Simulation summary

Compound, Space group, experiment, Functional, E_coh (DMC) [eV/atom]
TeSe2, C2, -, diffusion Monte Carlo on cohesion (with LDA's fixed nodes), 2.41
Si₂N₃H (silicon nitride imide), Cmc2₁, -, diffusion Monte Carlo on cohesion (with LDA's fixed nodes), 5.53
Sr₅Ca₃Si₄, Pm, -, diffusion Monte Carlo on cohesion (with LDA's fixed nodes), 3.18
Sr₂OI₂, Ibam, -, diffusion Monte Carlo on cohesion (with LDA's fixed nodes), 4.18
rhombohedral aluminum carbide, R-3m, -, diffusion Monte Carlo on cohesion (with LDA's fixed nodes), 5.50
sodalite-type Ca₄Al₆O₁₂S, I-43m, -, diffusion Monte Carlo on cohesion (with LDA's fixed nodes), 6.10
SbSe2, C2/m, -, diffusion Monte Carlo on cohesion (with LDA's fixed nodes), 2.79
CaSeO₃ (calcium selenite), P2₁, -, diffusion Monte Carlo on cohesion (with LDA's fixed nodes), 4.53
BaBS₃, P1, -, diffusion Monte Carlo on cohesion (with LDA's fixed nodes), 4.63
K₃GaF₆ (potassium hexafluorogallate), Fm-3m, -, diffusion Monte Carlo on cohesion (with LDA's fixed nodes), 4.20
slaked lime-II, -, "Ca(OH)2 (P-3m1): cohesive energy = 2097.9 kJ/mol (298.15 K, enthalpy of atomisation at 298 K)", diffusion Monte Carlo on cohesion (with LDA's fixed nodes), 4.41
MgBeSi₂P₄, I-4, -, diffusion Monte Carlo on cohesion (with LDA's fixed nodes), 3.91
H₃PO₄ (phosphoric acid), R3, H3PO4 (P21/c): cohesive energy = 3243.3 kJ/mol (298 K), diffusion Monte Carlo on cohesion (with LDA's fixed nodes), 4.31
BaBe₂N₂, I4/mcm, -, diffusion Monte Carlo on cohesion (with LDA's fixed nodes), 4.77
antifluorite dipotassium oxide, -, "cohesive energy = 791 kJ/mol, or 2.73 eV per atom (atomization energy of the solid, per formula unit)", diffusion Monte Carlo on cohesion (with LDA's fixed nodes), 2.63
RbAlF₄ (rubidium tetrafluoroaluminate), P4/mbm, -, diffusion Monte Carlo on cohesion (with LDA's fixed nodes), 5.03
RbCaI3, Pnma, -, diffusion Monte Carlo on cohesion (with LDA's fixed nodes), 3.16
C₅H₁₀N₂F₂, C2/c, -, diffusion Monte Carlo on cohesion (with LDA's fixed nodes), 4.24
Sr₃Sc₂O₆, I4/mmm, -, diffusion Monte Carlo on cohesion (with LDA's fixed nodes), 6.04
Na3Ca3AlAs4, P63mc, -, diffusion Monte Carlo on cohesion (with LDA's fixed nodes), 3.21
Mg₃SbN, Pm-3m, -, diffusion Monte Carlo on cohesion (with LDA's fixed nodes), 3.11
Ba₂Ca(PO₄)₂, C2/m, -, diffusion Monte Carlo on cohesion (with LDA's fixed nodes), 5.72
monocalcium aluminate-II, -, -, diffusion Monte Carlo on cohesion (with LDA's fixed nodes), 6.25
Li₃P₁₁, R3, -, diffusion Monte Carlo on cohesion (with LDA's fixed nodes), 3.15
K2S2, P-62m, -, diffusion Monte Carlo on cohesion (with LDA's fixed nodes), 3.00
Mg₂Si₂AsP₃, C2, -, diffusion Monte Carlo on cohesion (with LDA's fixed nodes), 3.71
beta-tellurium trioxide, -, -, diffusion Monte Carlo on cohesion (with LDA's fixed nodes), 3.25
CaAl4O7, C2/c, -, diffusion Monte Carlo on cohesion (with LDA's fixed nodes), 6.32
Cs2S2, Immm, -, diffusion Monte Carlo on cohesion (with LDA's fixed nodes), 3.04
CaMgB2O5, P21/c, -, diffusion Monte Carlo on cohesion (with LDA's fixed nodes), 6.28
KBaBO₃, C2/m, -, diffusion Monte Carlo on cohesion (with LDA's fixed nodes), 5.56
SiP (silicon phosphide), C2/m, -, diffusion Monte Carlo on cohesion (with LDA's fixed nodes), 4.17